Simulation summary

When an O atom (bonded to 1 In and 2 Ga; 2.73 Å from the defect) at interstitial H (charge -1; as a hydroxyl; nearest metals Zn at 2.4 Å, In at 2.6 Å, In at 3.0 Å, Ga at 3.2 Å and Ga at 3.2 Å) in a-InGaZnO4 (low density, 5.24 g/cc) is calculated with r²SCAN (remark: such values missed their lab check; a learned potential made the glass; metals trap two of the electrons, and in HSE06 such forms are almost never as stable as charge +1; includes a lasting rearrangement of the glass), the C_Q(¹⁷O) is 3.75 MHz and the asymmetry ηQ of the quadrupole coupling tensor is 0.50.